1. intermetallic Au₂SnIn in Fm3̄m: PBEsol crystallographic density Dx 12.54 g/cc, average distance from each atom to its closest neighbor 2.999 angstrom, cell length a 6.926 angstrom, mean distance between the tin site and the 12 closest atoms 3.154 angstrom
2. intermetallic IrCu₃Al₂ in Cmmm: LDA (VWN) DOS near EF (about ±0.2 eV) 0.443 states/eV per atom
3. YSc₂In₃Te₆ (yttrium scandium indium telluride) in C2/m: PBEsol compression modulus 35 GPa
4. Mg3BiClI2 in Pm: r2SCAN+D4+SOC hole effective mass mh* harmonically averaged over directions 0.345 m_e
5. ScNbB₂ (scandium niobium boride) in Amm2: r2SCAN resistivity ρ at 300 K 34.4 μΩ cm
6. wurtzite InAs in P63mc: PBEsol max. Γ phonon freq. (computed cell) 219.1 1/cm
7. Ca₃Lu₄O₉ (calcium lutetium oxide) in R32: MACE-MPA-0+D3(BJ) (machine-learned potential) Voigt–Reuss–Hill shear modulus 57.66 GPa, modulus of elasticity (Hill average) 150.0 GPa, elastic stiffness constant C11 216.7 GPa, elastic stiffness constant C12 104.9 GPa, elastic stiffness constant C13 59.52 GPa, elastic stiffness constant C33 247.7 GPa
8. Sn₇C (tin carbide) in Pm: HSE06 lowest ω_opt(Γ) (< 0 if imaginary) 26.49 1/cm
9. cubic scandium nitride, biaxially strained by +3% in the (110) plane: optB88-vdW DOS near EF (about ±0.2 eV) 0.018 states/eV per atom, energy difference ΔE with respect to the unstrained lattice 28.39 meV/atom, mean biaxial stress (tension positive) 12.71 GPa
10. MgZnHf4In6 in C2/m: HSE06 calculated band-gap energy 0.00 eV
11. cubic perovskite strontium ferrate(IV), uniaxial strain ∥ [001]: +4.5%: HSE06 lowest ω_opt(Γ) (< 0 if imaginary) 114.2 1/cm
12. cubic magnesium hexafluorozirconate: r2SCAN volume per atom 15.8 Å³/atom
13. AlN (aluminum nitride) in R3m, uniaxial strain ∥ [0001]: -0.8%: r2SCAN mean strain normal to the load axis 0.132 %
14. L12 Pd₃Sn: r2SCAN Voigt–Reuss–Hill shear modulus 61.84 GPa, modulus of elasticity (Hill average) 165.3 GPa, elastic stiffness constant C11 231.1 GPa, elastic stiffness constant C12 136.9 GPa, elastic stiffness constant C44 74.20 GPa, Poisson's ratio (Voigt–Reuss–Hill average) 0.336
15. RbCu₂AgTeSe in Cm: MS2 (remark: doubtful: it includes the strain energy of another functional's geometry) mixing energy relative to RbCu₃TeSe and RbAg₃TeSe in the P3m1 structure -6.41 meV/atom
16. Li₄OI₂ in I4/mmm: AFQMC crystal binding energy relative to isolated atoms 3.383 eV/atom